formula & space group & method & mean atomic volume [A^3/atom] \\
\hline
Ca8PbBi5 & I-4 & r²SCAN+rVV10 & 31.8 \\
CdSiN2 & #33 & r2SCAN & 11.8 \\